DFT results

[rev-vdW-DF2] Pd_Pt in PtSi(011) (Si-terminated, site depth 1.0 Å), axis convention b < a < c: Pd height above the topmost atoms of the clean surface = -0.92 Å, Pd displacement from the ideal lattice site = 0.06 Å, minimum Pd–Si interatomic distance = 2.39 Å, minimum Pd–Pt interatomic distance = 2.83 Å, Bader effective charge of Pd = -0.58 e, largest shift in a host atom's position = 0.06 Å